DFT results

formula, theory, remark, "forward barrier Ea,fwd, referenced to the adsorbed reactant [eV]"
splitting of CHC(C)C(CH3)CO* into co-products CCC(CH3)CO* and CH* on the (10-15) face of ruthenium, optB88-vdW//rev-vdW-DF2, the same calculation in rev-vdW-DF2 missed its lab check, 1.39
splitting of CH2CH(CH2)O* into co-products CH2CHO* and CH2* on the (110) face of molybdenum, RPBE//rev-vdW-DF2, -, 0.47